First-principles data

crystal & symmetry & system & functional & result \\
\hline
TiPtAuZn & I$\bar{4}$m2, no. 119 & - & r2SCAN & density of states N(E) averaged over approximately E$_{F}$ ± 0.2 eV 0.672 states/eV per atom; average Fermi velocity 4.477 10⁵ m/s; direction-averaged ω$_{p}$ 4.987 eV; Drude plasma frequency for light polarized along c 4.974 eV; directionally averaged resistivity–mean free path product 9.799 10⁻¹⁶ Ω m²; resistivity–mean free path product in the basal plane 9.774 10⁻¹⁶ Ω m² \\
NiAuIn$_{4}$ & P4/mmm, no. 123 & - & SevenNet-0 (machine-learned potential) & elastic stiffness coefficient c$_{44}$ 13.57 GPa; ν$_{H}$ 0.392; longitudinal sound speed in the polycrystalline material 3.101 km/s; transverse wave speed c$_{T}$ in a polycrystalline solid 1.306 km/s; Debye temperature (elastic) 156.4 K \\
YNiB2 & Amm2 & at 4 GPa & HSE06 & computed E$_{gap}$ 0.00 eV \\
Pd$_{10}$ZnAg & C2/m, no. 12 & - & r2SCAN+SOC & density of states N(E) averaged over approximately E$_{F}$ ± 0.4 eV 1.199 states/eV per atom \\
Cs2RbKF4 & P2/m & on the lattice of Cs2RbTlF4 & PBEsol & lowest zone-centre optic mode frequency (negative when imaginary) 44.70 1/cm \\
Pr2Cu2GeSn & P-6m2 & - & SevenNet-l3i5 (machine-learned potential) & lowest zone-centre optic mode frequency (negative when imaginary) -34.82 1/cm \\
Ta$_{2}$Nb$_{2}$Pt & Cm, no. 8 & +1.2% uniaxial strain along [010] & BEEF-vdW & cell volume per atom 17.8 Å3/atom \\
ZnSF & C2, no. 5 & - & r2SCAN & unit-cell parameter a 8.053 Å; b-axis lattice constant 6.224 Å; c lattice constant 5.969 Å; density 3.252 g/cm^3; average nearest-neighbor distance ⟨d$_{NN}$⟩ 1.986 Å; mean interatomic distance between sulfur and its 3 nearest neighbouring atoms 2.241 Å \\